film of bcc Cr(100) on orthorhombic KO(010) by r²SCAN+rVV10 => shortest distance across 2.08 Å, interface dipole 3.11 eV
W(110)/ML WSSe (S side down) junction by r²SCAN+rVV10 => unrelaxed work of separation 1.611 J/m², spacing 2.386 Å, work function of the contact 5.023 eV, change of vacuum level on adding the sheet -1.082 eV
Ni3Sb/GaAs(001) interface by r²SCAN => interface energy 0.95 J/m²
PtSTe/HfS2 bilayer by HSE06 with r²SCAN's spin-orbit shift (remark: unreliable, as it has next to no gap) => calculated lower sheet's gap 2.007 eV, calculated upper sheet's gap 1.230 eV
TiN(110)/ML Bi2Se3 junction by r²SCAN+rVV10 (remark: the sheet didn't stay whole) => unrelaxed work of separation 2.665 J/m², spacing 2.255 Å, work function of the contact 3.077 eV, change of vacuum level on adding the sheet 1.859 eV
film of cubic TaN(100) on tetragonal BaAu2O4(101) by r²SCAN+rVV10 => shortest distance across 1.74 Å, interface dipole -1.14 eV
P21/m Nb2Se3(10-1) on Pm-3m Ca3SnO(110) by r²SCAN+rVV10 (remark: this method failed a lab check: work of separation) => work of separation 1.04 J/m²
P3121 AlAsO4(0001) on P-3m1 Ho2O2Se(0001) by r²SCAN+rVV10 => work of separation 1.28 J/m², shortest distance across 1.73 Å, interface dipole 0.56 eV